Computed values

[DFT-r2SCAN] monoclinic NaMgZnBeScSe5 in Pm: bulk modulus K = 53 GPa
[DFT-r2SCAN] tetragonal Ni7Si in P4/mmm: bulk modulus K = 227 GPa
[DFT-PBEsol] monoclinic Ti2Ir2PtZn in C2/m: bulk modulus K = 237 GPa
[r²SCAN+U] monoclinic WAs2O7 in P2_1: bulk modulus K = 21 GPa
[r²SCAN+rVV10] orthorhombic Ag2SnCl4 in Fmm2: bulk modulus K = 29 GPa
[r²SCAN+rVV10] orthorhombic LaOs2B2 in Fddd: bulk modulus K = 202 GPa
[r²SCAN+rVV10] Sc3Zr6Al2Ge6Te in Pmmn: bulk modulus K = 98 GPa
[r²SCAN+rVV10] cubic HgRh2Se4 in Fd-3m: bulk modulus K = 95 GPa
[DFT-r2SCAN] tetragonal ordered Mg0.25Cd0.25Zn0.5S in I-4: bulk modulus K = 69 GPa
[DFT-r2SCAN] FeCo3Ga4 in P4/mmm: bulk modulus K = 159 GPa
[DFT (LDA)] tetragonal TaPd2Pt in I4/mmm: bulk modulus K = 275 GPa
[DFT-r2SCAN] orthorhombic GdScS3 in Pnma: bulk modulus K = 76 GPa